crystal & symmetry & system & method & remark & result \\
\hline
Mg$_4$Ag$_5$Zn & - & (110) slab, approximately 9 Å thick & DFT (PBEsol) & doubtful & N(E) within ~0.2 eV of E$_F$ 0.373 states/eV per atom \\
SnSiTe$_3$ & P-31m, trigonal & - & N12 & - & N(E) within ~0.2 eV of E$_F$ 0.420 states/eV per atom \\
Y2PdGe & Amm2 & - & DFT (PBEsol) & - & N(E) within ~0.2 eV of E$_F$ 0.523 states/eV per atom; Fermi velocity averaged over the Fermi surface 3.257 10⁵ m/s \\
fluorite-type nickel disilicide (311) & - & 19.5 Å thick film & DFT-LDA & - & N(E) within ~0.2 eV of E$_F$ 0.268 states/eV per atom \\
NpOSe (100) & P4/nmm, tetragonal & 3.8 Å thick film & PBEsol+SOC & doubtful & N(E) within ~0.2 eV of E$_F$ 2.215 states/eV per atom \\
BaAu$_2$GaSi (100) & P4/nmm, tetragonal & 4.5 Å thick film & DFT (PBEsol) & doubtful & N(E) within ~0.2 eV of E$_F$ 0.472 states/eV per atom \\
La$_3$P$_2$ (11-20) & R-3m, rhombohedral & 6.2 Å thick film & r2SCAN+SOC & - & N(E) within ~0.2 eV of E$_F$ 0.966 states/eV per atom \\
Ba$_2$Ag (010) & Pnma, orthorhombic & 4.8 Å thick film & DFT (PBEsol) & - & N(E) within ~0.2 eV of E$_F$ 0.927 states/eV per atom \\
Ni$_4$Cu$_3$ (100) & I4/mmm, tetragonal & 4.9 Å thick film & DFT (PBEsol) & - & N(E) within ~0.2 eV of E$_F$ 1.345 states/eV per atom; spin polarization ratio near the Fermi energy -73.60 %; maximum spin magnetic moment on a single atom 0.678 μB \\
rock-salt indium arsenide (110) & - & 16.0 Å thick film & DFT (PBEsol) & - & N(E) within ~0.2 eV of E$_F$ 0.589 states/eV per atom \\
Ag$_3$Cu (110) & P4/mmm, tetragonal & 4.0 Å thick film & r2SCAN meta-GGA & doubtful & N(E) within ~0.2 eV of E$_F$ 0.268 states/eV per atom \\
YAlSi & - & (110) slab, roughly 7 angstroms thick, using the ordered phase's crystallographic axes & r2SCAN meta-GGA & - & N(E) within ~0.2 eV of E$_F$ 0.417 states/eV per atom \\
CaPd$_4$Bi$_2$ (100) & P4$_2$/mnm, tetragonal & 8.0 Å thick film & HSE06 hybrid DFT & - & N(E) within ~0.2 eV of E$_F$ 0.327 states/eV per atom \\
Hf$_2$Rh$_2$Au (101) & P4/mbm, tetragonal & 10.3 Å thick film & r2SCAN meta-GGA & doubtful & N(E) within ~0.2 eV of E$_F$ 0.587 states/eV per atom \\
Ag$_2$In (100) & Pnma, orthorhombic & 11.9 Å thick film & r2SCAN+D4 & doubtful & N(E) within ~0.2 eV of E$_F$ 0.357 states/eV per atom \\
Ta3WRu2 & - & (101) film, about 9 Å thick ({310} on the underlying cubic axes), with Co for the outermost Ru & DFT (PBEsol) & - & N(E) within ~0.2 eV of E$_F$ 0.939 states/eV per atom; spin polarization ratio near the Fermi energy 3.14 %; maximum spin magnetic moment on a single atom 0.250 μB \\